First-principles data

| formula | symmetry | case | theory | remark | result |
|---|---|---|---|---|---|
| gaseous GaCl2(acac) | - | acac: acetylacetonato | PBE0-D3(BJ) | - | dipole moment 6.73 D; HOMO level -7.82 eV; computed ΔE_HOMO-LUMO 5.47 eV; zero-point energy (ZPE) 304.9 kJ mol⁻¹; standard absolute molar entropy, 298 K 460 J/(mol K); harmonic wavenumber of the strongest infrared band 1640 cm^-1 |
| otherwise clean Si(001)-2×1, with one P atom in the nearest like top site that isn't bonded to the site | - | reaction SiH2* → SiH* + H* (decomposition of an adsorbed fragment; the group's H moves to a surface Si atom that is two bonds from its site) bridging the two atoms of one dimer (Si and Si), 2.36 nm² cell | transition-state theory on RPBE//r2SCAN+rVV10 | r2SCAN+rVV10 missed its lab check on barriers | lg(k/s⁻¹) at 400 °C 7.8; lg(k/s⁻¹) at 600 °C 9.0; lg(k/s⁻¹) at 800 °C 9.8; lg(k/s⁻¹) at 1000 °C 10.3 |
| AlF3 in the amorphous phase | - | top Al atom (originally bonded to 5 F) carrying 2 Me2amd (the surface has 2 F fewer; Me2amd = N,N'-dimethylacetamidinate), 1.39 nm² cell | r2SCAN+rVV10 | one site of one small amorphous model | Bader charge of the Al atom 2.57 e; total Bader charge of the ligands -1.54 e; displacement of the Al atom toward the vacuum 0.22 Å; smallest bond length linking the aluminum atom to the surface 1.77 Å; number of unbroken bonds between the Al atom and the surface 2 |
| polar Pca2₁ phase of Hf0.5Zr0.5O2 with 9.38 cat.% Ge | - | stress-free, one quasi-random Zr15Hf14Ge3O64 cell | GGA-PBEsol | not checked against measurements | orientationally averaged ε_∞ 5.26 |
| bare W(110) | - | reaction Hf(NMe2)4 → C8H23HfN4* + H* (by C-H scission; Hf(NMe2)4 = tetrakis(dimethylamido)hafnium) at a full inhibitor layer of hexamethyldisilazane (bound by SiMe3(NHSiMe3) → Si2C6H18N* + ½ H2; 2.0 per nm²), less one molecule per cell,, 1.48 nm² cell, gas at 10 Pa | transition-state theory on r2SCAN+rVV10 | not checked against measurements; assumes that the H is carried off; other bonds change too; with estimated vibrations | log10(net TOF / s⁻¹) at 150 °C, without competing reactions 4.1; log10(net TOF / s⁻¹) at 250 °C, without competing reactions 4.1; log10(net TOF / s⁻¹) at 350 °C, without competing reactions 3.9 |
| gas-phase reaction ZrI4 + H2S → ZrI3(SH) + HI | - | - | ωB97M-V//PBE0-D3(BJ) | not checked against measurements; the barrier from the reactants' complex may be much higher | one-step activation enthalpy at 298 K relative to the separated reactants 66.5 kJ mol⁻¹; ΔG‡ (298 K, 1 bar), one step, relative to separated reactants 105 kJ mol⁻¹; ΔG‡ (500 K, 1 bar), one step, relative to separated reactants 133 kJ mol⁻¹; ΔG‡ (700 K, 1 bar), one step, relative to separated reactants 159 kJ mol⁻¹ |
| [Cu(H2O)6]²⁺ + C4H4NO2⁻ = [Cu(C4H4NO2)(H2O)4]⁺ + 2 H2O (aqueous) | - | ligand, in any protonation state: succinimidate | PBE0-D3(BJ)/SMD//B3LYP-D4 with 12 explicit outer waters | the same calculation in ωB97M-V/SMD missed its lab check; the method's mean absolute error on like measurements is 2.2 log units; a structure keeps a stray imaginary mode | log10 of the association constant at 25 °C 9.8 |
| the asymmetric 78.6° tilt grain boundary about [110], (0 0 1)/(-7 7 2) in bcc Mo | - | - | r²SCAN | not checked against measurements | GBE 1.88 J/m2 |
| amorphous In-Ga-Zn oxide (In:Ga:Zn = 2:2:1) | - | O atom (bonded to 2 In, 1 Ga and 1 Zn; 3.40 Å from the defect) at interstitial H (charge -1; as a hydroxyl; nearest metals In at 2.5 Å, Zn at 2.5 Å, In at 2.9 Å, Zn at 3.0 Å and In at 3.2 Å) | r²SCAN | not checked against measurements; a learned potential made the glass; metals trap two of the electrons, and in HSE06 such forms are almost never as stable as charge +1; includes a lasting rearrangement of the glass; without the cell's charged background, about 0.2 eV higher per unit of positive charge; with the core hole its sign may differ | ΔE_B(O 1s, initial state) with respect to the pristine-film O average -0.29 eV; initial-state ΔBE(O 1s) vs. the same atom without the defect -0.03 eV |
| SiH2SiH2 adsorbed on the Ni/Si termination of NiSi(111) | - | - | rev-vdW-DF2 | this method missed its lab check | E_f (vs. SiH4(g), H2(g)) -1.33 eV |
| RhCl on Rh(111) with 6.0 preadsorbed CO per nm² | - | 1.01 nm² cell | rev-vdW-DF2 | - | net Bader charge of the adsorbate 0.07 e; adsorption-induced work function change -0.57 eV; highest harmonic vibrational frequency of the adsorbate 288 cm^-1 |
| O–Pt pair (neutral atoms, isolated) | - | lowest electronic state found, classical scattering by the repulsive part of the potential, by centre-of-mass energy | scalar-relativistic r2SCAN | not checked against measurements | elastic momentum-transfer cross section Q_m at 100 eV 2.85 Å²; elastic momentum-transfer cross section Q_m at 300 eV 1.79 Å²; elastic momentum-transfer cross section Q_m at 1000 eV 0.955 Å²; elastic momentum-transfer cross section Q_m at 3000 eV 0.466 Å² |
| clean (10-10) surface of ruthenium | - | MoO2Cl2 adsorbed, 0.92 nm² cell | transition-state theory on rev-vdW-DF2//r2SCAN+rVV10 | this method missed its lab check on desorption; its electronic state is in doubt; r2SCAN+rVV10's magnetism here may be an artefact | activation energy for molecular desorption from the Arrhenius equation at 250 °C 4.35 eV; log10(k_des/s⁻¹) for molecular desorption at 150 °C -33.9; log10(k_des/s⁻¹) for molecular desorption at 250 °C -23.9; log10(k_des/s⁻¹) for molecular desorption at 350 °C -17.2; log10(k_des/s⁻¹) for molecular desorption at 450 °C -12.4 |
| H2O* → OH* + H* on the Al-terminated RuAl(100) surface | - | - | harmonic transition-state theory on rev-vdW-DF2 | this method missed its lab check on barriers | 200 °C forward rate constant, log10(k/s⁻¹) 10.0; 300 °C forward rate constant, log10(k/s⁻¹) 10.4; 400 °C forward rate constant, log10(k/s⁻¹) 10.7; log10 of the reverse reaction rate per site in s⁻¹ at unit coverages and 300 °C 1.7; base-10 logarithm of the reactive sticking coefficient at 300 °C -0.4 |
| gas-phase reaction W(OEt)6 → W(OH)(OEt)5 + C2H4 | - | - | transition-state theory on r2SCAN-D4//PBE0-D3(BJ) | not checked against measurements | log10 k_uni (s⁻¹) in the high-pressure limit at 200 °C -13.2; log10 k_uni (s⁻¹) in the high-pressure limit at 300 °C -8.5; log10 k_uni (s⁻¹) in the high-pressure limit at 400 °C -5.1 |
| orthorhombic LaAl | Cmcm | r2SCAN structure, axes c < b < a | HSE06 + Boltzmann transport with a constant mean free path | the same calculation in r2SCAN missed its lab check; so anisotropic that a polycrystal's value can lie far from the mean | apparent Hall density at T = 295 K based on the magnitude of the average R_H 1.12 ×10²² cm⁻³; Hall mobility per nm of mean free path at 295 K 1.38 cm2/V·s |